Compound; Symmetry; System; Functional; Remark; Result
Ca10AgO2(PO4)6; P-3; -; r²SCAN; -; magnetization M 0.00 μB/atom
Tl2SrTe2; P4/nmm; -; optB86b-vdW; -; "volumetric mass density 7.10 g/cm^3; ΔE vs. competing phases 62 meV per atom"
Bi23MoAs8Se24; Cm; -; r2SCAN+rVV10; -; "volumetric mass density 7.44 g/cm^3; ΔE vs. competing phases 83 meV per atom; crystal binding energy relative to isolated atoms 3.01 eV/atom"
Hf2O3S; Pcca; (010) facet; r²SCAN; -; surface energy γ 0.44 J/m²
Co5Si; P63/mmc; -; r²SCAN; -; "volumetric mass density 8.43 g/cm^3; ΔE vs. competing phases 75 meV per atom; crystal binding energy relative to isolated atoms 4.80 eV/atom; N(EF) 0.78 per eV per atom"
Li4MgGe2TeSe6; Cc; -; r²SCAN; -; "volumetric mass density 3.79 g/cm^3; ΔE vs. competing phases 9 meV per atom; crystal binding energy relative to isolated atoms 3.33 eV/atom"
ScCuSb; P3m1; elements: metals; r²SCAN; another defect is cheaper; minimum anti-site pair energy 1.81 eV
Sr3GaO; Imma; (121) surface; RPBE; -; RPBE adsorption energy of N -0.39 eV
Sr3Ir5Te13; C2/m; -; PBEsol; -; magnetization M 0.00 μB/atom
Mg38GeO40; Pm; -; HSE06; -; formation energy -2.75 eV/atom
Fe3Co4Ni16B6; F-43m; -; r²SCAN; -; "rigidity modulus 105 GPa; Young's modulus 274 GPa"
ThHfMoRe3; P63mc; spin-paired calculation; r²SCAN; -; "rigidity modulus 9.8 GPa; Young's modulus 28.9 GPa"
SrAgSF; P4/nmm; Na on the Sr site (NaSr); the study of a defect (r2SCAN+rVV10, against HSE06's band edges); -; defect formation energy (DFE) with EF at the center of the band gap, under defect-favoring growth conditions 0.14 eV
Zr19TiSnSb12N3; P1; -; r²SCAN; -; B0 114 GPa
CaTh(PO4)2; P21; -; r²SCAN; -; magnetization M 0.00 μB/atom
SnGe3Te4; R3m; -; HSEsol; -; theoretical Eg 0.18 eV